Calculated properties

When a substitutional P impurity at the Se site in CaCu2Sb2O4Se2 (space group P-1, No. 2) (substitution level 1/8) is calculated with r²SCAN, the density of states within about 0.4 eV of the Fermi level is 0.322 states/eV per atom.